Zn3PtLa4 in P4/mmm by r²SCAN -> EFG tensor eigenvalue V_zz for Pt -6.25 ×10²¹ V/m², EFG asymmetry (Pt) 0.00
SnGaPt2 in P2_1/m by r²SCAN -> EFG tensor eigenvalue V_zz for Pt -23.3 ×10²¹ V/m², EFG asymmetry (Pt) 0.16
MoPd9Au2 in P4/mmm by r²SCAN -> EFG tensor eigenvalue V_zz for Au 2.86 ×10²¹ V/m², EFG asymmetry (Au) 0.00
IrNb2Si2 in P4/mbm by r²SCAN -> EFG tensor eigenvalue V_zz for Ir -0.02 ×10²¹ V/m², EFG tensor eigenvalue V_zz for Si 2.03 ×10²¹ V/m²